Simulation summary

crystal	symmetry	theory	result
calcium monophosphide (CaP)	P-62m, hexagonal	r²SCAN	mean Bader atomic volume of calcium 14.4 Å³; mean Bader atomic volume of phosphorus 33.8 Å³
Pd₁₅Ga₄Bi	P4/mmm, tetragonal	r²SCAN	mean Bader atomic volume of palladium 15.8 Å³; mean Bader atomic volume of gallium 12.0 Å³; mean Bader atomic volume of bismuth 18.1 Å³
LiAg₃Ru₂O₆	C2/m, monoclinic	r²SCAN	mean Bader atomic volume of lithium 2.9 Å³; mean Bader atomic volume of silver 18.0 Å³; mean Bader atomic volume of ruthenium 10.5 Å³; mean Bader atomic volume of oxygen 11.5 Å³
Pd₁₂InSn₃	P4/mmm, tetragonal	r²SCAN	mean Bader atomic volume of palladium 16.3 Å³; mean Bader atomic volume of indium 14.7 Å³; mean Bader atomic volume of tin 15.5 Å³
LiIn₃F₆	Fm-3m, cubic	r²SCAN	mean Bader atomic volume of lithium 3.2 Å³; mean Bader atomic volume of indium 19.7 Å³; mean Bader atomic volume of fluorine 14.1 Å³
C₉H₆FeO₈	P-1, triclinic	r2SCAN+rVV10	mean Bader atomic volume of iron 8.0 Å³; mean Bader atomic volume of hydrogen 6.6 Å³; mean Bader atomic volume of carbon 8.4 Å³; mean Bader atomic volume of oxygen 17.7 Å³
ordered Ta₀.₂₅Nb₀.₇₅Te₂	P-6m2, hexagonal	r2SCAN+rVV10	mean Bader atomic volume of tantalum 16.2 Å³; mean Bader atomic volume of niobium 16.0 Å³; mean Bader atomic volume of tellurium 33.2 Å³
BaAgGe₂	Cmcm, orthorhombic	r²SCAN	mean Bader atomic volume of barium 27.0 Å³; mean Bader atomic volume of silver 22.2 Å³; mean Bader atomic volume of germanium 25.5 Å³
MgIn4GeSe8	R3m	r2SCAN+rVV10	mean Bader atomic volume of magnesium 7.1 Å³; mean Bader atomic volume of indium 18.1 Å³; mean Bader atomic volume of germanium 17.0 Å³; mean Bader atomic volume of selenium 33.5 Å³
Sr4In2N	I41/amd	r²SCAN	mean Bader atomic volume of strontium 21.9 Å³; mean Bader atomic volume of indium 50.8 Å³; mean Bader atomic volume of nitrogen 21.2 Å³
Cu2Ag2Au5	C2/m	r²SCAN	mean Bader atomic volume of copper 11.9 Å³; mean Bader atomic volume of silver 15.5 Å³; mean Bader atomic volume of gold 18.3 Å³
RuO(SO₄)	C2/c, monoclinic	r²SCAN	mean Bader atomic volume of ruthenium 11.0 Å³; mean Bader atomic volume of sulfur 3.5 Å³; mean Bader atomic volume of oxygen 13.2 Å³
Rb₂LaF₆	P-62m, hexagonal	r²SCAN	mean Bader atomic volume of rubidium 24.5 Å³; mean Bader atomic volume of lanthanum 17.2 Å³; mean Bader atomic volume of fluorine 15.8 Å³
Ba₂AgTl₃	Cm, monoclinic	r²SCAN	mean Bader atomic volume of barium 30.1 Å³; mean Bader atomic volume of silver 29.9 Å³; mean Bader atomic volume of thallium 35.4 Å³
C₁₅H₁₉AgBrN₃O	P-1, triclinic	r2SCAN+rVV10	mean Bader atomic volume of silver 25.7 Å³; mean Bader atomic volume of carbon 9.6 Å³; mean Bader atomic volume of oxygen 17.0 Å³; mean Bader atomic volume of nitrogen 11.9 Å³; mean Bader atomic volume of hydrogen 6.4 Å³; mean Bader atomic volume of bromine 36.9 Å³
BaSrAg2Bi2	P-3m1	r2SCAN+rVV10	mean Bader atomic volume of barium 29.1 Å³; mean Bader atomic volume of strontium 20.5 Å³; mean Bader atomic volume of silver 27.2 Å³; mean Bader atomic volume of bismuth 40.9 Å³
Fr₂TlBiCl₆	P2₁/c, monoclinic	r2SCAN+rVV10	mean Bader atomic volume of francium 45.6 Å³; mean Bader atomic volume of thallium 29.9 Å³; mean Bader atomic volume of bismuth 20.0 Å³; mean Bader atomic volume of chlorine 35.9 Å³
YCo₂CmO₆	Pmc2₁, orthorhombic	r2SCAN+U	mean Bader atomic volume of yttrium 11.7 Å³; mean Bader atomic volume of cobalt 7.2 Å³; average QTAIM atomic volume of Cm 15.5 Å³; mean Bader atomic volume of oxygen 10.8 Å³
NbRhPd₂	I4/mmm, tetragonal	r²SCAN	mean Bader atomic volume of niobium 12.6 Å³; mean Bader atomic volume of rhodium 16.1 Å³; mean Bader atomic volume of palladium 15.7 Å³
Fe2(SO4)3	R-3	r2SCAN+U	mean Bader atomic volume of iron 7.5 Å³; mean Bader atomic volume of sulfur 3.4 Å³; mean Bader atomic volume of oxygen 15.4 Å³
NaTlS₂O₇	P-1, triclinic	r²SCAN	mean Bader atomic volume of sodium 8.7 Å³; mean Bader atomic volume of thallium 29.3 Å³; mean Bader atomic volume of sulfur 3.8 Å³; mean Bader atomic volume of oxygen 16.5 Å³
Hf3MoMn8	P1	r²SCAN	mean Bader atomic volume of hafnium 15.0 Å³; mean Bader atomic volume of molybdenum 19.5 Å³; mean Bader atomic volume of manganese 14.8 Å³
NiGa₃	Cmcm, orthorhombic	r²SCAN	mean Bader atomic volume of nickel 13.8 Å³; mean Bader atomic volume of gallium 15.0 Å³
Ni₂Fe₃Sb(PO₄)₆	R3, rhombohedral	r2SCAN+U	mean Bader atomic volume of nickel 10.4 Å³; mean Bader atomic volume of iron 7.4 Å³; mean Bader atomic volume of antimony 8.7 Å³; mean Bader atomic volume of phosphorus 2.8 Å³; mean Bader atomic volume of oxygen 15.0 Å³